First-principles data

Within GGA-PBEsol, Al SIA diffusion along the Σ3(112)[1-10] STGB of CsCl-type RhAl (remark: not checked against measurements) is found to have a segregation energy referenced to the identical defect in bulk RhAl (negative values favor segregation) of -2.67 eV.